Calculated properties

Q: What does r2SCAN meta-GGA give for Ga on Ti's site in rutile TiO2 in P42/mnm (charge -1) (remark: such values missed their lab check)?
A: The average initial-state O 1s core-level shift (CLS, binding-energy scale) from pristine bulk for 4 atoms in the shell 2.0 Å from the defect center, lower in value of the shell's 2 environments is -0.14 eV, the oxygen 1s initial-state chemical shift in binding energy, referenced to the perfect lattice and averaged over the 2 atoms in the higher-valued of 2 distinct sets lying 2.0 Å from the centre of the defect is -0.01 eV and the O 1s binding-energy shift from the defect-free crystal in the initial-state approximation (average of 4 atoms 3.5 Å from the defect center) is -0.02 eV.

Q: What does r2SCAN meta-GGA give for an O atom (bonded to 2 In, 1 Ga and 1 Zn; 2.76 Å from the defect) at an O vacancy holding one H (charge +1; as H on metal; the missing O was bonded to 3 In; nearest metals In at 2.1 Å, In at 2.1 Å, In at 2.6 Å, In at 3.3 Å and Zn at 3.5 Å) in amorphous In-Ga-Zn-O (In:Ga:Zn = 2:1:2) (remark: not checked against measurements; a learned potential made the glass; without the cell's charged background, about 0.2 eV higher per unit of positive charge; with the core hole its sign may differ)?
A: The initial-state oxygen 1s core-electron binding energy minus its mean value in the film without defects is 0.53 eV and the initial-state chemical shift of the O 1s XPS binding energy from the same atom's defect-free value is 0.15 eV.

Q: What does RPBE//r²SCAN+rVV10 give for the reaction O-H* + Hf(NEtMe)4 → O-Hf(NEtMe)3* + HNEtMe (first ligand exchange) on non-crystalline SiO$_2$ with 4.1 surface OH per nm² (1.45 nm² cell) (remark: not checked against measurements; one patch of a glass that a learned potential made)?
A: The adsorption energy before reaction (negative if bound) is 0.49 eV, the energy change on going from the separated reactants to the separated products is -1.16 eV, the energy change from separated reactants to products still adsorbed on the surface is -0.08 eV and the E$_{des}$ (product) is -1.08 eV.

Q: What does rev-vdW-DF2//r²SCAN+rVV10 give for the reaction MoO2Cl2 → MoO2Cl* + Cl* at a full inhibitor layer of aniline (bound by aniline → C6H6N* + ½ H2; 1.9 per nm²), less one molecule per cell, on bare (0001) face of ruthenium (1.57 nm² cell) (remark: not checked against measurements)?
A: The reaction energy from the separated reactants to the adsorbed products is -3.44 eV.

Task: estimate the r²SCAN+rVV10 result for the reaction Si-O + H2O → Si-OH + H-O of one molecule with one Si-O bond in non-crystalline La$_2$Si$_2$O$_7$ (at one 1.62 Å bond picked for a low product, with the attacked Si bonded to 4 O, and the leaving O to 1 Si and 2 La at angles of 100° and 145° to the bond) (remark: a learned potential made the glass; other bonds change too; a higher saddle may lie on the way).
Answer: zero-point energy correction to the transition-state energy relative to the free gas and the empty glass 0.09 eV

Q: What does rev-vdW-DF2 give for CO on unpassivated, bare Al(111) (coverage 0.91 per nm², intact)?
A: The shortest bond from adsorbate C to surface Al is 2.02 Å.

Q: What does r²SCAN+rVV10//rev-vdW-DF2 give for SiH2I2 adsorbed on Si-terminated CoSi2(111) precovered with 4.0 (Cp) per nm² (1.49 nm² cell) (remark: the same calculation in rev-vdW-DF2 missed its lab check on clean surfaces)?
A: The adsorption energy, with more negative values meaning stronger binding is -0.58 eV.

Task: estimate the r²SCAN+rVV10 result for OH-bearing a-Ta$_2$O$_5$ + 6.3 HF(ads)/nm² in a rearranged geometry (1.27 nm² cell) (remark: a rebuilt layer, which a real surface needn't reach; one patch of a glass that a learned potential made).
Answer: highest occupied state of the slab's upper half relative to the vacuum level -8.24 eV and LUMO level of the upper half of the slab relative to vacuum -4.18 eV